Computed values

formula, system, functional, remark, result
bilayer of a-Al2O3 on top of a-In3GaZn2O8, Al atom (bonded to 5 O at 1.81 to 1.99 Å; 4.9 Å into the amorphous Al2O3 from the interface) in a stack, HSE06, one small model of the interface, IAO partial charge on Al in the ground state 1.32 e
gas-phase dissociation TiCl4(NCMe) → TiCl3(NCMe) + Cl, NCMe: acetonitrile, ωB97M-V//ωB97X-D3(BJ), not checked against measurements, BDE(0 K) 2.89 eV
the aqueous cleavage of the Si-N bond of SiF3-N(SiH3)2 (a cluster model of silicon nitride) by HF with H3PO4, "3 further explicit waters, etchant at 1 mol/L, its parts already together, associative path", ωB97M-V/SMD//B3LYP-D4, this method missed its lab check, "free energy of the pre-reaction complex with respect to the isolated reactants at 25 °C 29.1 kJ/mol; first transition-state free energy with respect to infinitely separated reactants (silicon–fluorine bond formation and hydrogen transfer, 25 °C) 31.6 kJ/mol; free energy of intermediate 1 (adduct) at 25 °C with respect to the separated reactants 5.1 kJ/mol; relative Gibbs energy of TS2 (2 H transfers, 25 °C, separated reactants = 0) 29.9 kJ/mol; G(INT2, adduct) − G(separated reactants) at 25 °C 6.2 kJ/mol; ΔG‡ for Si-O bond formation via TS3 measured from the separated reactants at 25 °C 14.2 kJ/mol"
non-crystalline Ga-Zn oxide of metal composition Ga:Zn = 1:1, "Zn atom (bonded to 4 O; 3.87 Å from the defect) at interstitial H (charge -1; as a hydroxyl; nearest metals Ga at 2.4 Å, Zn at 2.4 Å, Zn at 2.7 Å, Zn at 3.1 Å and Zn at 3.2 Å)", HSE06 on r2SCAN geometries, "such values missed their lab check; a learned potential made the glass; metals trap two of the electrons, and in HSE06 such forms are almost never as stable as charge +1; includes a lasting rearrangement of the glass; the sign means little, as η is near 1", C_Q(⁶⁷Zn) -11.4 MHz
the aqueous oxidation of the Si-Si bond of Si(OH)3-SiH3 (a cluster model of silicon) by H2O2, "6 further explicit waters, etchant at 1 mol/L, multistep oxidation", r2SCAN-D4/SMD//B3LYP-D4, this method missed its lab check, "overall free-energy barrier ΔG‡ (25 °C, largest climb from the reactants or any earlier minimum) 54.6 kJ/mol; log10 of the per-bond transition state theory rate in s⁻¹ at 25 °C in 1 M etchant 3.2"
aluminum- and titanium-doped Pca2_1 HfO2 with the two dopants on 12.5% and 6.25% of the cation sites respectively and 3.12% of the O sites vacant for charge compensation, "stress-free, one quasi-random Hf26Al4Ti2O62 cell, uniform polarization reversal through the tetragonal structure", HSE06 on r2SCAN+rVV10 geometries, not checked against measurements; the polar phase is strongly distorted; includes an atom's hop to another site; the tetragonal structure is distorted, switching barrier Eb 27.1 meV per formula unit
reaction Ir(Me-amd)* → Ir(CH3NC(CH3)NCH2)* + H* on Al/Ir-terminated IrAl(110), "Me-amd: N,N'-dimethylacetamidinate", r2SCAN+rVV10//rev-vdW-DF2, the same calculation in rev-vdW-DF2 missed its lab check, "ETS − EIS, with the adsorbed reactant as initial state 0.44 eV"
clean GaN(0001)-2×2 with Ga adatoms, "band of the bend of GaH bonded to three N (mixed with the wag of H bonded to two Ga; 2 modes per cell) at the reacting site after the step H2(g) → H* + H* (at an adatom and the nearest rest atom (bare Ga and bare Ga)), 1.0 nm² cell", r2SCAN+rVV10, "the product may have lower forms; less sure, as it couples to atoms that were held", harmonic frequency ω of the band's lowest-frequency mode 576 cm^-1; highest harmonic frequency in the band 593 cm^-1
two-atom system of uncharged Sc and Fe in free space, "lowest electronic state found, classical scattering by the repulsive part of the potential, by centre-of-mass energy", scalar-relativistic PBE0, not checked against measurements, σm at 100 eV 2.83 Å²; σm at 300 eV 1.77 Å²; σm at 1000 eV 0.984 Å²; σm at 3000 eV 0.486 Å²
P on an Al site at the Σ7 (321)[-111] symmetric tilt grain boundary of CsCl-structured NiAl, "substituting for Al 0.6 Å from the boundary plane, one solute atom per 0.92 nm²", r²SCAN, not checked against measurements, segregation energy relative to a substitutional site in bulk NiAl (negative = favorable segregation) -0.81 eV
amorphous Al2O3 with 7.2 F per nm², "reaction Al(NMe2)* + F* + Ga(NMe2)3(g) → Al(NMe2)2* + GaF(NMe2)2(g) at a top Al atom (originally bonded to 2 O and 2 F), 1.11 nm² cell", HSE06-D3(BJ)//r2SCAN+rVV10, "not checked against measurements; a state may be metastable; one patch of a glass that a learned potential made; the surface is metastable, as it has a lower form", reaction energy for uptake of the ligand 0.46 eV
Mg-doped Pbcn HfO2 (6.25 cat.% Mg) with compensating O vacancies on 3.12% of O sites, "stress-free, one quasi-random Hf30Mg2O62 cell", HSE06 on r2SCAN+rVV10 geometries, not checked against measurements, theoretical band gap (counting any defect levels) 5.52 eV
Ru(0001) slab with an ordered (2×2) overlayer of O adatoms in threefold hcp positions (¼ monolayer), "C atom (bonded to F and 2 C, and to Ru of the surface; one of 2 alike) of intact adsorbed hexafluorobutadiene, coverage 0.99 per nm²", PBEsol ΔSCF on r2SCAN+rVV10 geometries, "not checked against measurements; at best metastable, as a reacted form is lower; a bond of the surface opens", "core-level C 1s binding-energy shift (relative to C bonded to 2 C and F in gaseous C4F6, after adding the adsorbate-free surface's work function) -2.65 eV"
wet-etch step in which aqueous HF2⁻ breaks the Ge-H bond of SiGe (modeled as the cluster Ge(SiH3)F2-H), "3 further explicit waters, etchant at 1 mol/L, associative path", r2SCAN-D4/SMD//B3LYP-D4, this method missed its lab check, "free energy of the pre-reaction complex with respect to the isolated reactants at 25 °C 11.8 kJ/mol; free energy of intermediate 1 (adduct) at 25 °C with respect to the separated reactants 2.1 kJ/mol; G(INT2, adduct) − G(separated reactants) at 25 °C 45.3 kJ/mol; Gibbs energy of the third transition state relative to the separated reactants (Ge-H breaks and H transfer, 25 °C) 72.0 kJ/mol; G_rel of the product complex (25 °C, reference: infinitely separated reactants) -32.9 kJ/mol"
alpha-quartz SiO2, "Al_Si, charge -1, atom: Si with 4 O at 1.58 to 1.64 Å, 3.1 Å from the defect", r2SCAN ΔSCF, such values missed their lab check; the frozen core may make Si's shifts 10 to 20% too large, ΔBE(Si 2p) vs. defect-free bulk -1.35 eV; Si 2p initial-state CLS vs. defect-free bulk -1.34 eV; final-state term of the Si 2p CLS (referenced to the defect-free bulk) -0.01 eV
"trisilylamine adsorbed on fluorinated β-Ga2O3(010), with 2.9 terminal F and 8.7 bridging F per nm²", "coverage 0.73 per nm², intact", r2SCAN+rVV10, "not checked against measurements; the surface is metastable, as it has a lower form; at best metastable, as a reacted form is lower in r2SCAN+rVV10", "adsorption energy, defined as E(adsorbate/surface) − E(surface) − E(free adsorbate) -1.31 eV"